Simulation summary

ordered Zn0.5Cd0.5O (P-6m2) was studied in HSE06, where its calculated band gap Eg equals 1.17 eV.